{"formula": "LaTh2Si6", "sg": "P6/mmm", "case": "(11-20) surface", "xc": "r²SCAN", "surface formation energy [J/m²]": 0.92}
{"formula": "Al2GeTe", "sg": "I-42d", "xc": "the RPA on a second structure type (on r2SCAN's orbitals)", "RPA relative energy of the α-NaFeO2-type phase [meV atom⁻¹]": 251, "abs(ΔE_RPA) relative to the alpha-NaFeO2-type phase [meV atom⁻¹]": 251}
{"formula": "CoCuGe2Hf2", "sg": "Pmc21", "xc": "r²SCAN", "atomic volume [Å³ per atom]": 15.4}
{"formula": "Bi3S6Sb", "sg": "P21/m", "case": "(10-1) facet", "xc": "r2SCAN+rVV10", "surface formation energy [J/m²]": 0.34}
{"formula": "CaF5Mn", "sg": "C2/c", "xc": "r2SCAN+U", "magnetic moment per atom [μB per atom]": 0.00}
{"formula": "Al3NO3", "sg": "R-3m", "xc": "HSE06", "theoretical Eg (direct) [eV]": 5.86}
{"formula": "SnTi5", "sg": "P21/m", "case": "(013) facet", "xc": "r²SCAN", "surface formation energy [J/m²]": 1.71}
{"formula": "Hf6Co8Be15", "sg": "Fm-3m", "xc": "r²SCAN", "magnetic moment per atom [μB per atom]": 0.15}
{"formula": "Al2O7V2", "sg": "C2/c", "xc": "r2SCAN+U", "theoretical Eg (direct) [eV]": 1.02}
{"formula": "Ag3BiTe3", "sg": "R-3", "xc": "r2SCAN+rVV10", "atomic volume [Å³ per atom]": 27.9}
{"formula": "Au4F5Li", "sg": "I4", "case": "(100) facet", "xc": "r2SCAN+rVV10", "remark": "perhaps lowered by a distortion", "surface formation energy [J/m²]": 0.46}
{"formula": "HoMnSn2", "sg": "Pbam", "xc": "r²SCAN", "remark": "4f moments left out; the magnetic order is undecided", "magnetic moment per atom [μB per atom]": 0.93}
{"formula": "Ba3Cl8Pb", "sg": "I4/mmm", "xc": "r²SCAN", "volumetric mass density [g/cm^3]": 3.93, "formation energy ΔEcp relative to the most competing phases [meV atom⁻¹]": 10, "E_coh per atom [eV/atom]": 4.14}
{"formula": "chalcopyrite GeSb2Zn", "case": "(100) facet", "xc": "r2SCAN+rVV10", "surface formation energy [J/m²]": 0.71}
{"formula": "RbLiCl2", "sg": "Cmcm", "xc": "r2SCAN+rVV10", "magnetic moment per atom [μB per atom]": 0.00}
{"formula": "bismuth indate", "sg": "Pnma", "xc": "r2SCAN+rVV10", "volumetric mass density [g/cm^3]": 9.08, "formation energy ΔEcp relative to the most competing phases [meV atom⁻¹]": 23, "E_coh per atom [eV/atom]": 4.35}
{"formula": "Mn3S4Se2", "sg": "P3m1", "case": "(0001) facet", "xc": "r²SCAN", "surface formation energy [J/m²]": 0.04}
{"formula": "BaLaF5", "sg": "P21/m", "xc": "HSE06", "theoretical Eg [eV]": 9.23}
{"formula": "Gd4Se3Sn", "sg": "I4/mmm", "xc": "HSE06", "remark": "the magnetic order is undecided", "magnetic moment per atom [μB per atom]": 0.00}
{"formula": "AlFe3Ho2", "sg": "R-3m", "xc": "r²SCAN", "remark": "4f levels left out", "theoretical Eg [eV]": 0.00}
{"formula": "Ag3(SeO4)F", "sg": "P-43m", "xc": "HSE06", "theoretical Eg (direct) [eV]": 2.94}
{"formula": "rubidium cobalt trifluoride", "sg": "P63/mmc", "xc": "r²SCAN", "remark": "the magnetic order is undecided", "magnetic moment per atom [μB per atom]": 0.00}
{"formula": "TiCoRuAl", "sg": "F-43m", "xc": "PBEsol+DMFT at 600 K with a fixed double counting", "magnetic-ion contribution to the states at the poorer edge of the DMFT gap (0 if there is no gap or a wide band sets it) [%]": 0.00}
{"formula": "Ca2Ta5O9", "sg": "P4/mmm", "xc": "derived from the RPA on formation and cohesion (on r2SCAN's orbitals)", "formation energy per oxygen atom in the random phase approximation [eV]": -4.75}